DFT results

Task: estimate the HSE06 on r2SCAN geometries result for a Zn atom (neighbours O at 1.84, 1.85 and 2.06 Å; nearest metal In at 2.81 Å; 1.91 Å from the defect) at an O vacancy (charge +1; the missing O was bonded to 3 In and 1 Zn; nearest metals Zn at 1.9 Å, In at 2.1 Å, In at 2.4 Å, In at 2.7 Å and Zn at 3.6 Å) in a-InGaZnO (In:Ga:Zn = 1:1:2) (remark: a learned potential made the glass; it may ionize in a larger cell; this form is never the stable one in HSE06).
Answer: s-channel spin population in the atom's projector augmented-wave sphere 0.009 electrons, p-projected spin density integrated over the atomic PAW sphere 0.021 electrons and d contribution to the atomic spin moment inside the PAW sphere 0.023 electrons

Task: estimate the HSE06 on r2SCAN geometries result for a Zn atom (neighbours O at 1.83 and 2.09 Å; H at 1.63 Å; nearest metal In at 2.76 Å; 1.63 Å from the defect) at an O vacancy holding one H (charge 0; as H on metal; the missing O was bonded to 2 In and 1 Zn; nearest metals Zn at 1.7 Å, In at 2.3 Å, In at 2.4 Å, Ga at 3.2 Å and Ga at 3.7 Å) in low-density a-InGaZnO₄ (ρ = 4.75 g/cm³) (remark: a learned potential made the glass; this form is never the stable one in HSE06).
Answer: s-channel spin population in the atom's projector augmented-wave sphere 0.001 electrons, p-projected spin density integrated over the atomic PAW sphere 0.022 electrons and d contribution to the atomic spin moment inside the PAW sphere 0.010 electrons

Task: estimate the LAK on r2SCAN geometries result for a Ga atom (neighbours O at 1.85, 1.88, 1.89, 2.07 and 2.10 Å; nearest metal Ga at 3.08 Å; 4.73 Å from the defect) at an O vacancy (charge +1; the missing O was bonded to 1 In and 2 Ga; nearest metals Ga at 1.8 Å, Ga at 1.9 Å, In at 2.7 Å, Zn at 3.4 Å and In at 3.5 Å) in a-InGaZnO (In:Ga:Zn = 1:3:2) (remark: a learned potential made the glass; this form is never the stable one in HSE06).
Answer: s-channel spin population in the atom's projector augmented-wave sphere 0.003 electrons, p-projected spin density integrated over the atomic PAW sphere 0.005 electrons and d contribution to the atomic spin moment inside the PAW sphere 0.002 electrons

Task: estimate the HSE06 on r2SCAN geometries result for an In atom (neighbours O at 2.09, 2.11, 2.20, 2.25 and 2.32 Å; H at 2.00 Å; nearest metal In at 2.98 Å; 2.0 Å from the defect) at an O vacancy holding one H (charge 0; as H on metal; the missing O was bonded to 1 In and 2 Ga; nearest metals Ga at 1.8 Å, Ga at 1.9 Å, In at 2.2 Å, Ga at 3.5 Å and Ga at 3.8 Å) in a-InGaZnO (In:Ga:Zn = 2:3:1) (remark: a learned potential made the glass; this form is never the stable one in HSE06).
Answer: s-channel spin population in the atom's projector augmented-wave sphere -0.004 electrons, p-projected spin density integrated over the atomic PAW sphere -0.001 electrons and d contribution to the atomic spin moment inside the PAW sphere 0.002 electrons

Task: estimate the HSE06 on r2SCAN geometries result for an O atom (neighbours Zn at 1.93 Å (which has 4 O), Zn at 1.96 Å (4 O), In at 2.06 Å (5 O), Zn at 2.23 Å (4 O); 2.31 Å from the defect) at interstitial H (charge 0; as H on metal; nearest metals Zn at 1.7 Å, Zn at 1.9 Å, Zn at 2.5 Å, Zn at 3.1 Å and Zn at 3.1 Å) in amorphous In-Zn-O with In:Zn = 1:1 (remark: a learned potential made the glass; the structure isn't a minimum in HSE06; this form is never the stable one in HSE06).
Answer: s-channel spin population in the atom's projector augmented-wave sphere 0.006 electrons and p-projected spin density integrated over the atomic PAW sphere 0.077 electrons

Q: What does LAK on r2SCAN geometries give for an In atom (neighbours O at 2.03, 2.03, 2.07 and 2.29 Å; nearest metal Ga at 3.23 Å; 2.6 Å from the defect) at an O vacancy (charge +1; the missing O was bonded to 2 In and 1 Ga; nearest metals Ga at 1.9 Å, In at 2.2 Å, In at 2.6 Å, In at 3.5 Å and In at 3.7 Å) in amorphous In-Ga-Zn oxide (In:Ga:Zn = 3:1:1) (remark: a learned potential made the glass; it may ionize in a larger cell; this form is never the stable one in HSE06)?
A: The s-channel spin population in the atom's projector augmented-wave sphere is 0.006 electrons, the p-projected spin density integrated over the atomic PAW sphere is 0.000 electrons and the d contribution to the atomic spin moment inside the PAW sphere is 0.000 electrons.

Q: What does LAK on r2SCAN geometries give for a Zn atom (neighbours O at 1.93, 1.95, 1.98 and 2.11 Å; H at 2.21 Å; nearest metal Ga at 2.98 Å; 2.21 Å from the defect) at interstitial H (charge 0; as H on metal; nearest metals Zn at 1.8 Å, Zn at 1.9 Å, Zn at 2.2 Å, Zn at 2.6 Å and Zn at 2.8 Å) in amorphous Ga-Zn oxide (Ga:Zn = 1:1) (remark: a learned potential made the glass; the structure isn't a minimum in HSE06; this form is never the stable one in HSE06)?
A: The s-channel spin population in the atom's projector augmented-wave sphere is -0.004 electrons, the p-projected spin density integrated over the atomic PAW sphere is -0.003 electrons and the d contribution to the atomic spin moment inside the PAW sphere is 0.015 electrons.

Q: What does LAK on r2SCAN geometries give for a Ga atom (neighbours O at 1.83, 1.84, 1.87 and 1.90 Å; nearest metal Zn at 2.96 Å; 2.39 Å from the defect) at interstitial H (charge 0; as H on metal; nearest metals Zn at 1.8 Å, Zn at 1.8 Å, Ga at 2.4 Å, Ga at 2.7 Å and Zn at 3.0 Å) in a-InGaZnO (In:Ga:Zn = 1:3:6) (remark: a learned potential made the glass; the structure isn't a minimum in HSE06; this form is never the stable one in HSE06)?
A: The s-channel spin population in the atom's projector augmented-wave sphere is -0.002 electrons, the p-projected spin density integrated over the atomic PAW sphere is -0.003 electrons and the d contribution to the atomic spin moment inside the PAW sphere is 0.000 electrons.

Task: estimate the HSE06 on r2SCAN geometries result for a Ga atom (neighbours O at 1.81, 1.81 and 1.83 Å; nearest metal Ga at 2.76 Å; 2.3 Å from the defect) at an O vacancy (charge +1; the missing O was bonded to 4 Ga; nearest metals Ga at 1.9 Å, Ga at 2.3 Å, Ga at 2.3 Å, Ga at 2.4 Å and Ga at 3.2 Å) in amorphous In-Ga-O with In:Ga = 1:2 (remark: a learned potential made the glass; this form is never the stable one in HSE06).
Answer: s-channel spin population in the atom's projector augmented-wave sphere 0.008 electrons, p-projected spin density integrated over the atomic PAW sphere 0.040 electrons and d contribution to the atomic spin moment inside the PAW sphere 0.023 electrons

Task: estimate the r2SCAN result for a Ga atom (neighbours O at 1.90, 1.90, 1.92, 1.99 and 2.00 Å; nearest metal Ga at 2.84 Å; 3.65 Å from the defect) at an O vacancy (charge +1; the missing O was bonded to 3 Ga; nearest metals Ga at 1.7 Å, Ga at 2.1 Å, Ga at 2.4 Å, Ga at 2.6 Å and Ga at 3.3 Å) in am-Ga₂O₃ (remark: a learned potential made the glass; this form is never the stable one in HSE06).
Answer: s-channel spin population in the atom's projector augmented-wave sphere 0.002 electrons, p-projected spin density integrated over the atomic PAW sphere 0.002 electrons and d contribution to the atomic spin moment inside the PAW sphere 0.001 electrons

Task: estimate the r2SCAN result for a Zn atom (neighbours O at 1.92, 1.95 and 2.01 Å; nearest metal Ga at 2.85 Å; 1.58 Å from the defect) at an O vacancy (charge +1; the missing O was bonded to 2 Ga and 1 Zn; nearest metals Zn at 1.6 Å, Ga at 1.7 Å, Ga at 3.1 Å, Ga at 3.3 Å and Ga at 3.3 Å) in amorphous Ga-Zn-O with Ga:Zn = 2:1 (remark: a learned potential made the glass; this form is never the stable one in HSE06).
Answer: s-channel spin population in the atom's projector augmented-wave sphere 0.067 electrons, p-projected spin density integrated over the atomic PAW sphere 0.059 electrons and d contribution to the atomic spin moment inside the PAW sphere 0.007 electrons

Q: What does LAK on r2SCAN geometries give for a Ga atom (neighbours O at 1.85, 1.87, 1.91 and 1.94 Å; nearest metal Ga at 2.66 Å; 2.3 Å from the defect) at an O vacancy holding one H (charge 0; as H on metal; the missing O was bonded to 2 Ga and 2 Zn; nearest metals Zn at 1.8 Å, Ga at 1.9 Å, Zn at 2.2 Å, Ga at 2.3 Å and Ga at 3.2 Å) in amorphous Ga-Zn-O with Ga:Zn = 5:1 (remark: a learned potential made the glass; this form is never the stable one in HSE06)?
A: The s-channel spin population in the atom's projector augmented-wave sphere is 0.022 electrons, the p-projected spin density integrated over the atomic PAW sphere is 0.055 electrons and the d contribution to the atomic spin moment inside the PAW sphere is 0.023 electrons.

Q: What does LAK on r2SCAN geometries give for an H atom (neighbours Zn at 1.79 Å (which has 3 O), In at 1.96 Å (4 O), In at 2.42 Å (5 O); nearest O at 2.84 and 2.85 Å) at an O vacancy holding two H (charge +1; as two H on metals; the missing O was bonded to 3 In and 1 Zn; nearest metals In at 2.0 Å, Zn at 2.1 Å, In at 2.3 Å, In at 2.5 Å and Zn at 3.6 Å) in a-InGaZnO (In:Ga:Zn = 2:1:2) (remark: a learned potential made the glass; the structure isn't a minimum in HSE06; this form is never the stable one in HSE06)?
A: The s-channel spin population in the atom's projector augmented-wave sphere is 0.020 electrons.

Task: estimate the r2SCAN result for an In atom (neighbours O at 2.02, 2.05, 2.14, 2.25, 2.43 and 2.46 Å; nearest metal Ga at 3.09 Å; 3.33 Å from the defect) at interstitial H (charge 0; as H on metal; nearest metals Zn at 1.7 Å, Zn at 1.9 Å, Zn at 2.7 Å, In at 3.0 Å and Zn at 3.1 Å) in amorphous In-Ga-Zn oxide (In:Ga:Zn = 3:1:2) (remark: a learned potential made the glass; the structure isn't a minimum in HSE06; this form is never the stable one in HSE06).
Answer: s-channel spin population in the atom's projector augmented-wave sphere -0.001 electrons, p-projected spin density integrated over the atomic PAW sphere -0.001 electrons and d contribution to the atomic spin moment inside the PAW sphere 0.000 electrons

Task: estimate the HSE06 on r2SCAN geometries result for a Ga atom (neighbours O at 1.84, 1.87 and 1.87 Å; nearest metal Ga at 3.17 Å; 1.9 Å from the defect) with the most spin in its sphere at an O vacancy (charge +1; the missing O was bonded to 1 In, 1 Ga and 1 Zn; nearest metals Ga at 1.9 Å, Zn at 2.5 Å, In at 2.6 Å, In at 3.1 Å and Ga at 3.4 Å) in amorphous In-Ga-Zn oxide (In:Ga:Zn = 3:2:1) (remark: a learned potential made the glass; it may ionize in a larger cell; this form is never the stable one in HSE06).
Answer: s-channel spin population in the atom's projector augmented-wave sphere 0.134 electrons, p-projected spin density integrated over the atomic PAW sphere 0.115 electrons and d contribution to the atomic spin moment inside the PAW sphere 0.006 electrons

Task: estimate the HSE06 on r2SCAN geometries result for a Zn atom (neighbours O at 1.92, 1.96 and 1.98 Å; nearest metal Zn at 2.64 Å; 2.08 Å from the defect) at an O vacancy (charge +1; the missing O was bonded to 4 Zn; nearest metals Zn at 1.7 Å, Zn at 1.9 Å, Zn at 2.1 Å, Zn at 2.5 Å and Zn at 3.4 Å) in amorphous Ga-Zn-O with Ga:Zn = 1:5 (remark: a learned potential made the glass; this form is never the stable one in HSE06).
Answer: s-channel spin population in the atom's projector augmented-wave sphere 0.033 electrons, p-projected spin density integrated over the atomic PAW sphere 0.047 electrons and d contribution to the atomic spin moment inside the PAW sphere 0.009 electrons

Task: estimate the r2SCAN result for an In atom (neighbours O at 2.09, 2.12, 2.14, 2.17 and 2.29 Å; nearest metal In at 3.03 Å; 2.27 Å from the defect) at an O vacancy (charge +1; the missing O was bonded to 4 In; nearest metals In at 2.0 Å, In at 2.0 Å, In at 2.3 Å, In at 3.6 Å and In at 3.7 Å) in a-InGaZnO (In:Ga:Zn = 5:1:3) (remark: a learned potential made the glass; it may ionize in a larger cell; this form is never the stable one in HSE06).
Answer: s-channel spin population in the atom's projector augmented-wave sphere 0.012 electrons, p-projected spin density integrated over the atomic PAW sphere 0.017 electrons and d contribution to the atomic spin moment inside the PAW sphere 0.007 electrons

Task: estimate the LAK on r2SCAN geometries result for an H atom (neighbours In at 1.77 Å (which has 4 O), In at 1.91 Å (5 O); nearest O at 2.34 and 2.67 Å) at an O vacancy holding one H (charge 0; as H on metal; the missing O was bonded to 3 In and 1 Ga; nearest metals In at 1.6 Å, Ga at 2.2 Å, In at 2.3 Å, In at 3.3 Å and Ga at 3.6 Å) in amorphous In-Ga oxide (In:Ga = 1:1) (remark: a learned potential made the glass; this form is never the stable one in HSE06).
Answer: s-channel spin population in the atom's projector augmented-wave sphere 0.003 electrons

Q: What does LAK on r2SCAN geometries give for an O atom (neighbours Ga at 1.84 Å (which has 3 O), Zn at 1.96 Å (4 O), In at 2.23 Å (6 O); 3.27 Å from the defect) at an O vacancy (charge +1; the missing O was bonded to 2 In and 1 Ga; nearest metals Ga at 1.9 Å, In at 2.2 Å, In at 2.3 Å, Zn at 2.9 Å and In at 3.7 Å) in amorphous In-Ga-Zn oxide (In:Ga:Zn = 1:2:1) (remark: a learned potential made the glass; this form is never the stable one in HSE06)?
A: The s-channel spin population in the atom's projector augmented-wave sphere is 0.004 electrons and the p-projected spin density integrated over the atomic PAW sphere is 0.043 electrons.

Q: What does HSE06 on r2SCAN geometries give for an In atom (neighbours O at 2.02, 2.06, 2.07 and 2.09 Å; nearest metal Zn at 3.16 Å; 2.63 Å from the defect) at an O vacancy (charge +1; the missing O was bonded to 2 In and 2 Zn; nearest metals In at 1.8 Å, Zn at 2.3 Å, Zn at 2.6 Å, In at 2.6 Å and Zn at 3.3 Å) in amorphous In-Zn-O with In:Zn = 2:1 (remark: a learned potential made the glass; it may ionize in a larger cell; this form is never the stable one in HSE06)?
A: The s-channel spin population in the atom's projector augmented-wave sphere is -0.001 electrons, the p-projected spin density integrated over the atomic PAW sphere is -0.002 electrons and the d contribution to the atomic spin moment inside the PAW sphere is 0.000 electrons.

Task: estimate the r2SCAN result for a Zn atom (neighbours O at 1.95, 1.96, 2.02 and 2.10 Å; H at 1.86 Å; nearest metal Zn at 2.88 Å; 1.86 Å from the defect) at interstitial H (charge 0; as H on metal; nearest metals Zn at 1.9 Å, Zn at 1.9 Å, Zn at 2.8 Å, Ga at 2.9 Å and Ga at 3.4 Å) in amorphous Ga-Zn-O with Ga:Zn = 1:2 (remark: a learned potential made the glass; the structure isn't a minimum in HSE06; this form is never the stable one in HSE06).
Answer: s-channel spin population in the atom's projector augmented-wave sphere -0.008 electrons, p-projected spin density integrated over the atomic PAW sphere 0.003 electrons and d contribution to the atomic spin moment inside the PAW sphere 0.051 electrons

Q: What does r2SCAN give for an In atom (neighbours O at 2.15, 2.17, 2.18, 2.19 and 2.20 Å; nearest metal Ga at 3.06 Å; 4.1 Å from the defect) at an O vacancy (charge +1; the missing O was bonded to 1 In and 2 Ga; nearest metals In at 1.6 Å, Ga at 2.6 Å, Ga at 3.1 Å, Zn at 3.3 Å and Ga at 3.4 Å) in amorphous In-Ga-Zn oxide (In:Ga:Zn = 1:4:1) (remark: a learned potential made the glass; this form is never the stable one in HSE06)?
A: The s-channel spin population in the atom's projector augmented-wave sphere is 0.004 electrons, the p-projected spin density integrated over the atomic PAW sphere is 0.000 electrons and the d contribution to the atomic spin moment inside the PAW sphere is 0.001 electrons.